Computed values

Q: What does r²SCAN ΔSCF on r²SCAN+rVV10 geometries give for a surface Zn atom (bonded to 3 O, and to O of the adsorbate; 1.3 Å below the adsorbate-free surface's top heavy atom) beside intact adsorbed hexafluoroacetylacetone (enol) on hydroxylated (0001) surface of wurtzite ZnO with 5.6 bridging OH groups per nm² (coverage 0.92 per nm²) (remark: its lab check passed, but had no case like this; the slab has an unscreened polarization field; the slab's own field lowers the top's lines by roughly 0.2 eV against the substrate's; its calibration, in a metal, may not carry over; a bond of the surface opens)?
A: The BE(Zn 2p3/2) relative to E_vac of the surface prior to adsorption (single-line experimental calibration) is 1024.08 eV.